Calculated properties

According to WC, Sr₅Ga₅Pb (#187) has a D(E) averaged from about 0.4 eV below to about 0.4 eV above EF of 0.389 states/eV per atom.
At the CHGNet 0.3.0 (machine-learned potential) level, Mg3CdN2O (P4/mmm) shows a C44 of 18.70 GPa, an isotropic Poisson ratio (VRH) of 0.350, a longitudinal sound speed in the polycrystalline material of 5.847 km/s, an isotropic aggregate VS of 2.810 km/s and a Debye temperature ΘD from the average sound velocity of 411.0 K.
According to DFT-LDA, NbTi2S2Se4 (P3m1) (remark: doubtful: it includes the strain energy of another functional's geometry) has an enthalpy of formation of -1.1 eV per atom.
Experimentally, GaP (F-43m) has a Poisson's ratio of 0.31 (single crystal), a longitudinal speed of sound of 6.32 km/s (298 K) and a transverse speed of sound of 3.75 km/s. Experimentally, GaP (sphalerite, F-43m) has a Debye temperature of 446 K. According to r2SCAN meta-GGA, rock-salt GaP (Fm-3m) has a C44 of 27.30 GPa, an isotropic Poisson ratio (VRH) of 0.326, a longitudinal sound speed in the polycrystalline material of 5.493 km/s, an isotropic aggregate VS of 2.789 km/s and a Debye temperature ΘD from the average sound velocity of 364.0 K.